Calculated properties

We ran r²SCAN on V4Hf4Si3Ge (Amm2) and found that its N(E) within ~0.4 eV of EF is 0.522 states/eV per atom and its ΔH_mix relative to HfVGe (I4/mmm) and HfVSi (I4/mmm) is -0.763 meV atom⁻¹.